- amorphous InGaZnO_x (In/Ga/Zn molar ratio 3/1/1), O atom (bonded to 3 In and 1 Ga; 2.94 Å from the defect) at an O vacancy holding one H (charge -1; as H on metal; the missing O was bonded to 2 In and 1 Ga; nearest metals Ga at 1.9 Å, In at 2.2 Å, In at 2.5 Å, In at 3.5 Å and In at 3.7 Å): LAK on r2SCAN geometries (remark: such values missed their lab check; a learned potential made the glass; it may ionize in a larger cell; metals trap two of the electrons, and in HSE06 such forms are almost never as stable as charge +1) oxygen-17 quadrupolar coupling C_Q -2.01 MHz
- low-density amorphous structure of InGaZnO4 at 5.53 grams per cubic centimetre, O atom (bonded to 2 In and 1 Zn; 3.02 Å from the defect) at an O vacancy holding one H (charge -1; as H on metal; the missing O was bonded to 1 In, 1 Ga and 2 Zn; nearest metals Ga at 1.9 Å, Zn at 2.0 Å, In at 2.2 Å, Zn at 2.7 Å and Ga at 3.5 Å): HSE06 on r2SCAN geometries (remark: such values missed their lab check; a learned potential made the glass; it may ionize in a larger cell; metals trap two of the electrons, and in HSE06 such forms are almost never as stable as charge +1) oxygen-17 quadrupolar coupling C_Q 4.73 MHz
- amorphous InGaZnO_x (In/Ga/Zn molar ratio 4/2/3), O atom (neighbours Ga at 1.81 Å (which has 4 O), Ga at 1.87 Å (4 O), Ga at 1.91 Å (4 O); 2.42 Å from the defect) at an O vacancy (charge +2; the missing O was bonded to 2 In and 2 Ga; nearest metals Ga at 2.3 Å, In at 2.3 Å, Ga at 2.6 Å, In at 2.6 Å and In at 3.4 Å): LAK on r2SCAN geometries (remark: such values missed their lab check; a learned potential made the glass) oxygen-17 quadrupolar coupling C_Q 5.49 MHz, η (EFG) 0.29
- amorphous InGaZnO_x (In/Ga/Zn molar ratio 2/1/2), O atom (bonded to 2 In and 2 Zn at 1.94 to 2.21 Å), quenched sample no. 4, free of defects: r2SCAN with semicore states (remark: such values missed their lab check; a learned potential made the glass; the sign means little, as η is near 1) oxygen-17 quadrupolar coupling C_Q 2.29 MHz
- amorphous indium-gallium oxide (1:1 In:Ga), O atom (bonded to 2 In and 1 Ga at 1.83 to 2.21 Å), quenched sample no. 3, free of defects: DFT-r2SCAN (remark: such values missed their lab check; a learned potential made the glass) oxygen-17 quadrupolar coupling C_Q 4.51 MHz, η (EFG) 0.22
- amorphous In-Ga oxide (In:Ga = 1:2), O atom (bonded to 2 In and 1 Ga; 3.60 Å from the defect) at an O vacancy (charge 0; the missing O was bonded to 2 In and 2 Ga; nearest metals Ga at 1.5 Å, In at 1.9 Å, In at 2.3 Å, Ga at 2.5 Å and Ga at 3.4 Å): DFT-r2SCAN (remark: such values missed their lab check; a learned potential made the glass) oxygen-17 quadrupolar coupling C_Q 3.92 MHz, η (EFG) 0.60
- amorphous InGaZnO_x (In/Ga/Zn molar ratio 2/1/1), O atom (bonded to 2 In, 1 Ga and 1 Zn; 2.88 Å from the defect) at interstitial H (charge -1; as H on metal; nearest metals In at 1.8 Å, Ga at 2.6 Å, Zn at 2.7 Å, Zn at 2.7 Å and In at 2.7 Å): LAK on r2SCAN geometries (remark: such values missed their lab check; a learned potential made the glass; usually not the lowest form at this charge; includes a lasting rearrangement of the glass; the sign means little, as η is near 1) oxygen-17 quadrupolar coupling C_Q 2.75 MHz
- amorphous In-Zn oxide (In:Zn = 1:1), O atom (bonded to 3 In and 1 Zn at 1.97 to 2.22 Å), defect-free, quenched sample 3: r2SCAN with semicore states (remark: such values missed their lab check; a learned potential made the glass) oxygen-17 quadrupolar coupling C_Q -1.87 MHz